Crystal	Symmetry	Method	Remark	top zone-centre optical mode [cm^-1]
SrFe2ZrO6	Pmn2_1	rigid-ion Morse (force field)	not the ground state; without LO-TO splitting	802
ScCuIn	P6_3/mmc	PET-OMat-S (machine-learned potential)	without LO-TO splitting	253
SrNiSi	P2_13	SevenNet-0 (machine-learned potential)	without LO-TO splitting	315
Pt3AgCu8	C2/m	PET-OMat-S (machine-learned potential)	without LO-TO splitting	239
MoFe2Pt3	P4/mmm	PET-OMat-S (machine-learned potential)	without LO-TO splitting	240
NbVMn2	P4/mmm	SevenNet-0 (machine-learned potential)	without LO-TO splitting	244
Rb4IrO4	C2/m	PBEsol	without LO-TO splitting	695
InAl2BAs4	R3m	PET-OMAD-S (machine-learned potential)	without LO-TO splitting	610
Ca2Hf3O8	C2/m	MACE-MPA-0 (machine-learned potential)	without LO-TO splitting	633
ThCuAsO	P4/nmm	PBEsol	without LO-TO splitting	440
Rh2Ga2Ge	P-3m1	MACE-MPA-0 (machine-learned potential)	without LO-TO splitting	217
BaMnP2Se8	P-3	SevenNet-l3i5 (machine-learned potential)	without LO-TO splitting	401